{"compound": "gas-phase reaction ZnBr2 + H2S → ZnBr(SH) + HBr", "method": "transition-state theory on r2SCAN-D4//PBE0-D3(BJ)", "remark": "not checked against measurements; the saddle lies below the separated products; the barrier from the reactants' complex may be much higher", "log10 of the rate per molecule in s⁻¹ under 100 Pa of the co-reactant (200 °C)": 1.0, "log10 of the rate per molecule in s⁻¹ under 100 Pa of the co-reactant (300 °C)": 1.5, "log10 of the rate per molecule in s⁻¹ under 100 Pa of the co-reactant (400 °C)": 1.9}
{"compound": "Si-N cleavage reaction in silicon nitride wet etching by aqueous NH2O⁻ (model cluster SiF3-NHSiH3)", "system": "3 additional explicit water molecules, 1 M etchant, associative mechanism", "method": "LC-ωPBE-D3(BJ)/SMD//B3LYP-D4", "remark": "this method missed its lab check; in ωB97M-V/SMD it lies below a neighboring minimum, so is no barrier from that side", "Gibbs energy of the fourth transition state relative to the separated reactants (H transfer, 25 °C) [kJ/mol]": -38.3, "Gibbs energy of the fifth transition state relative to the separated reactants (H transfer, 25 °C) [kJ/mol]": -57.2}
{"compound": "Pt4/MoS2 monolayer, freestanding, with 1 in 16 top S atoms vacant", "system": "lowest-lying isomer found, unreacted with the support", "method": "r2SCAN+rVV10", "remark": "this method missed its lab check", "energy per atom relative to the bulk metal [eV]": 1.45, "binding energy per atom against free atoms (positive if bound) [eV]": 4.66}
{"compound": "Ga(NH2)3⁻(g) → Ga(NH2)2(g) + NH2⁻(g)", "method": "ωB97M-V//ωB97X-D3(BJ)", "remark": "not checked against measurements; the ion is at best metastable", "dissociation energy at 0 K [eV]": 2.87}
{"compound": "gas-phase dissociative ionization e⁻ + Htfac → tfac + H⁺ + 2 e⁻", "system": "parent molecule: trifluoroacetylacetone (enol), tfac: the neutral radical of the trifluoroacetylacetonato ligand", "method": "B2GP-PLYP-D3(BJ)//ωB97X-D3(BJ)", "remark": "this method's mean absolute error is over its lab check's limit", "thermochemical threshold energy at 0 K [eV]": 17.67}
{"compound": "Hf0.5Zr0.5O2:(Sc,Ta) in the polar Pca2₁ phase, on 12.5% and 12.5% of cation sites respectively", "system": "fully relaxed Hf12Zr12Sc4Ta4O64 supercell, one special quasi-random structure", "method": "r2SCAN+rVV10", "remark": "not checked against measurements", "Hill bulk modulus [GPa]": 210, "Hill shear modulus [GPa]": 113}
{"compound": "amorphous multicomponent oxide with In, Ga and Zn cations in a mole ratio of 4:1:1", "system": "O atom (bonded to 1 In, 1 Ga and 1 Zn; 3.54 Å from the defect) at interstitial H (charge +1; as a hydroxyl; nearest metals In at 2.3 Å, In at 2.6 Å, Zn at 2.6 Å, In at 2.6 Å and In at 2.8 Å)", "method": "r2SCAN", "remark": "not checked against measurements; a learned potential made the glass; without the cell's charged background, about 0.2 eV higher per unit of positive charge; with the core hole its sign may differ", "initial-state O 1s binding-energy shift (relative to its element's mean in the defect-free film) [eV]": 0.18, "initial-state O 1s binding-energy shift (relative to the same atom without the defect) [eV]": 0.04}
{"compound": "amorphous InGaZnO4 with a low mass density of 4.75 g cm⁻³", "system": "O atom (bonded to 1 In, 1 Ga and 1 Zn at 1.80 to 2.10 Å), quenched sample no. 4, free of defects", "method": "LAK on r2SCAN geometries", "remark": "such values missed their lab check; a learned potential made the glass", "quadrupole coupling C_Q of ¹⁷O [MHz]": 4.23}
{"compound": "an isolated pair of neutral Ag and Pb atoms", "system": "lowest electronic state found, classical scattering by the repulsive part of the potential, by centre-of-mass energy", "method": "scalar-relativistic r2SCAN", "remark": "not checked against measurements", "momentum-transfer cross section (at 100 eV) [Å²]": 5.80, "momentum-transfer cross section (at 300 eV) [Å²]": 3.84, "momentum-transfer cross section (at 1000 eV) [Å²]": 2.21, "momentum-transfer cross section (at 3000 eV) [Å²]": 1.24}
{"compound": "tungsten(VI) oxide", "space_group": "P21/c", "system": "Ru_{W}", "method": "r2SCAN with HSE06 band edges", "remark": "a further charge may be stable", "highest stable charge [e]": 2}
{"compound": "non-crystalline Al2O3 carrying 7.2 OH per nm² of surface", "system": "surface O atom (bonded to H and 2 Al; donating an H bond to O; 2.5 Å below the adsorbate-free surface's top heavy atom) beside intact adsorbed InMe3, coverage = 0.90/nm2", "method": "r2SCAN on r2SCAN+rVV10 geometries", "remark": "one small patch, and a learned potential made the glass; the surface is metastable, as it has a lower form; at best metastable, as a reacted form is lower; a bond of the surface opens", "Bader charge of O (ground state) [e]": -1.58, "Bader charge of O (with the core hole, counting its charge) [e]": -0.92}
{"compound": "capture of a free electron by vapor-phase W(CO)3(PH3) with dissociation to W(CO)3⁻ + PH3", "method": "PBE0-D3(BJ)//ωB97X-D3(BJ)", "remark": "not checked against measurements", "thermochemical threshold energy at 0 K [eV]": -0.19}
{"compound": "HZO", "space_group": "Pc", "system": "(O_{i}–O_{i}) defect complex, polar orthorhombic polymorph, (001) planes occupied alternately by hafnium and zirconium, defect with net charge -1, electron spin 1/2 and symmetry close to C1", "method": "DD-PBE0 on HSE06 geometries", "remark": "this charge is never the stable one", "net spin on all the Hf atoms [electrons]": 0.01, "net spin on all the O atoms [electrons]": 1.01, "net spin on all the Zr atoms [electrons]": -0.02}
{"compound": "4H-SiC", "space_group": "P63mc", "system": "F on C's site next to a vacancy of Si, 4H polytype, charge +1, spin 1, on the hexagonal site of Si and the quasi-cubic site of C, about Cs symmetry, nucleus: Si with 4 C at 1.82 to 1.90 Å, 1.82 Å from the atom with the most spin", "method": "PBEsol on HSE06 geometries", "net spin on the atom (in its Voronoi cell) [electrons]": 0.019}
{"compound": "gaseous P(OMe)2", "system": "name: dimethoxophosphorus", "method": "binary-encounter-Bethe (BEB) theory on Hartree-Fock orbitals with an ωB97M-V threshold", "remark": "not checked against measurements", "total electron-impact ionization cross section at 8 eV [Å²]": 0.0783, "total electron-impact ionization cross section at 10 eV [Å²]": 0.373, "total electron-impact ionization cross section at 12 eV [Å²]": 0.682, "total electron-impact ionization cross section at 15 eV [Å²]": 1.52, "total electron-impact ionization cross section at 20 eV [Å²]": 3.57, "total electron-impact ionization cross section at 30 eV [Å²]": 7.17}
{"compound": "amorphous In-Zn oxide (In:Zn = 1:3)", "system": "In atom (bonded to 5 O; 2.90 Å from the defect) at interstitial H (charge +1; as a hydroxyl; nearest metals Zn at 2.4 Å, Zn at 2.5 Å, Zn at 2.5 Å, Zn at 2.5 Å and In at 2.6 Å)", "method": "r2SCAN", "remark": "not checked against measurements; a learned potential made the glass; without the cell's charged background, about 0.2 eV higher per unit of positive charge; with the core hole its sign may differ", "initial-state In 1s binding-energy shift (relative to its element's mean in the defect-free film) [eV]": 0.36, "initial-state In 1s binding-energy shift (relative to the same atom without the defect) [eV]": 0.05}
{"compound": "Ce-doped monoclinic (P21/c) ZrO2 with 12.5% of the cation sites substituted, the dopants filling adjacent cation planes in turn, normal to the polar phase's c axis", "system": "Zr28Ce4O64 periodic cell, no epitaxial constraint, relaxed lattice", "method": "HSE06", "mean static permittivity (at fixed strain)": 20.9, "lowest principal static permittivity (at fixed strain)": 18.0, "middle principal static permittivity (at fixed strain)": 21.5, "highest principal static permittivity (at fixed strain)": 23.2}
{"compound": "otherwise H-saturated Si(001)(2×1) containing rebonded SB steps", "system": "reaction GeH2(g) → GeH2* (addition to dangling bonds; the Ge atom bridges the two sites) at two neighbouring rebonded atoms at a step's foot (bare Si and bare Si), periodic surface cell, 4.73 nm²", "method": "r2SCAN+rVV10", "remark": "not checked against measurements", "reaction energy (from the separated reactants to the product) [eV]": -3.50}
{"compound": "TiSi", "space_group": "Pnma", "system": "free-standing 0.85 nm diameter [010] nanowire, 14 atoms per repeat, as Ti7Si7, 300 K, current along the wire", "method": "r2SCAN", "remark": "not checked against measurements; magnetic here, unlike the bulk, perhaps spuriously", "ballistic conductance (Fermi level shifted by -0.2 eV) [G₀]": 2.29, "ballistic conductance (Fermi level shifted by -0.1 eV) [G₀]": 3.47, "ballistic conductance (Fermi level shifted by +0.1 eV) [G₀]": 2.18, "ballistic conductance (Fermi level shifted by +0.2 eV) [G₀]": 2.30}
{"compound": "Al5W", "space_group": "P6322", "system": "0.2 at.% excess Al", "method": "PBEsol + dilute-defect thermodynamics", "remark": "the same calculation in r2SCAN missed its lab check on diffusion in compounds; a lower path may exist; may depend on the cell's size", "effective activation energy at 300 °C of diffusion by the W interstitial, formation plus migration (in the basal plane) [eV]": 8.16}
{"compound": "substitutional N at the Ti site 1.0 Å below the Si-terminated C54-TiSi2(111) surface", "system": "off-site relaxation of N, indices for a cell with a < b < c", "method": "RPBE on rescaled rev-vdW-DF2 geometries", "remark": "the same calculation in rev-vdW-DF2 missed its lab check on pure metals; the clean surface is partly reconstructed", "substitution energy (N taken from gaseous NH3 minus 3/2 H2, Ti returned to solid Ti) [eV]": 2.53, "segregation energy (from the like site 4.7 Å deep, negative if this site is favored) [eV]": -2.11}
{"compound": "Σ5 (11 7 0)/(13 1 0)[001] asymmetric tilt grain boundary in bcc Mo", "method": "LAK + Landauer transport", "remark": "the same calculation in r2SCAN missed its lab check", "specific resistance [fΩ m²]": 0.928, "mean electron reflection probability (incident from the (11 7 0) grain) [%]": 51.2, "mean electron reflection probability (incident from the (13 1 0) grain) [%]": 53.1, "Landauer conductance per area [×10¹⁵ S/m²]": 0.5617}
{"compound": "2×1 reconstruction of the Si0.5Ge0.5 (100) surface terminated with one chlorine per dimerized atom", "system": "reaction SiH2Cl2 → SiH2Cl* + Cl* (opening one of the surface's Si-Ge bonds), 1.22 nm² supercell, gas pressure 10 Pa", "method": "transition-state theory on ωB97M-V//r2SCAN+rVV10", "remark": "r2SCAN+rVV10 missed its lab check on sticking probabilities; a lower path may exist; one random arrangement of the alloy; the product can fall back, so it assumes a further step that takes 1 s; with estimated vibrations", "log10 of the net rate per site in s⁻¹, ignoring competing reactions (150 °C)": -26.8, "log10 of the net rate per site in s⁻¹, ignoring competing reactions (250 °C)": -24.2, "log10 of the net rate per site in s⁻¹, ignoring competing reactions (350 °C)": -22.4, "log10 of the net rate per site in s⁻¹, ignoring competing reactions (450 °C)": -21.1}
{"compound": "hydroxylated wurtzite ZnO(0001), with 5.6 bridging OH per nm²", "system": "C atom (in C3H9Si; bonded to 3 H and Si; one of 3 alike) of the adsorbed product of the step O-H* + SiMe3(NMe2) → O-SiMe3* + HNMe2, coverage 0.92 per nm²", "method": "r2SCAN ΔSCF on r2SCAN+rVV10 geometries", "remark": "its lab check passed, but had no case like this; the slab has an unscreened polarization field; the slab's own field lowers the top's lines by roughly 0.2 eV against the substrate's; the product may have lower forms", "core-level C 1s binding energy (from the vacuum level of the adsorbate-free surface, calibrated to one measured line) [eV]": 287.83}
{"compound": "N dangling bond (backed by three Ga) with added H near the interface of Al2O3 on GaN(0001)", "system": "Al2O3/GaN interface 2, nitrogen-polar (000-1) orientation of the GaN, 1.3 Å into the GaN", "method": "HSE06", "remark": "one site in one model; a lower structure may be missing; not checked against measurements", "binding energy (positive if bound) relative to a free H atom (charge 0 before and after) [eV]": 4.85, "binding energy (positive if bound) relative to a free H atom (Fermi level at the VBM of GaN) [eV]": 4.85, "binding energy (positive if bound) relative to a free H atom (Fermi level at mid-gap of GaN) [eV]": 4.73, "binding energy (positive if bound) relative to a free H atom (Fermi level at the CBM of GaN) [eV]": 3.12}
{"compound": "monoclinic hafnia", "space_group": "P21/c", "system": "(H_{i}–N_{O}) defect complex, O site surrounded by 3 Hf atoms averaging 2.08 Å away, m_tot(q = +3) = 1 μB, m_tot(q = +2) = 0 μB, q = +2 not in its ground-state configuration", "method": "HISS", "remark": "one charge is never the lowest (negative U); it has rearranged away from the named sites; the pair isn't bound at some charges; the host also self-traps holes; such values missed their lab check", "emission width at 0 K (hole capture at charge +2) [eV]": 0.59}
{"compound": "alpha-quartz silica", "system": "(V_{Si}–As_{Si}) defect complex, charge 0, spin 1/2, about C1 symmetry, nucleus: Si with 4 O at 1.61 to 1.62 Å, 3.12 Å from the atom with the most spin", "method": "DD-PBE0 on HSE06 geometries", "net spin on the atom (in its Voronoi cell) [electrons]": 0.000}
{"compound": "gallium(III) oxide", "space_group": "C2/m", "system": "(100) face, β-gallia-type structure, axes b < c < a, β = 104°, 17.9 Å slab, relaxed in the 1×1 cell, cut between atomic planes 1.83 Å apart, with O outermost on both sides, for the O atom 1.95 Å below the outermost atom", "method": "r2SCAN", "outward displacement from the bulk site [Å]": 0.05, "lateral displacement from the bulk site [Å]": 0.02, "Bader charge [e]": -1.30, "shortest O-Ga distance [Å]": 1.858}
{"compound": "electron-impact ion-pair formation from gas-phase Mo(NH2) giving Mo⁺ + NH2⁻", "method": "PBE0-D3(BJ)//ωB97X-D3(BJ)", "remark": "not checked against measurements; a structure keeps a stray imaginary mode", "thermochemical threshold energy at 0 K [eV]": 9.29}
{"compound": "the reaction Al(N(CH3)2)2* + Ta(CH3)3Cl2* → Al(N(CH3)2)2Cl* + Ta(CH3)3Cl* on Al-terminated Al3Ta(110)", "method": "rev-vdW-DF2", "remark": "this method missed its lab check; an adsorbed state has a lower form, perhaps behind a barrier; the program warned about an electronic state; a lower minimum lies just before the saddle; the top lies below the separated reactants or products", "activation barrier from the separately adsorbed reactants [eV]": -0.59}
{"compound": "nickel disilicide", "system": "(553) face, fluorite structure, unreconstructed, stoichiometric, vicinal to (111), terraces terminated by a complete Si-Ni-Si trilayer, most stable edge termination in PBEsol at mid-range chemical potentials, lowest-coordinated atom 6-fold Ni", "method": "RPBE on rescaled PBEsol geometries", "remark": "not checked against measurements", "work function [eV]": 4.55}
{"compound": "beta-Si3N4", "space_group": "P63/m", "system": "interstitial Ta, charge +1, spin 1, about S6 symmetry, nucleus: Si with 4 N at 1.72 to 1.76 Å, 3.48 Å from the atom with the most spin, mean of 6 alike", "method": "DD-PBE0 on HSE06 geometries", "net spin on the atom (in its Voronoi cell) [electrons]": 0.005}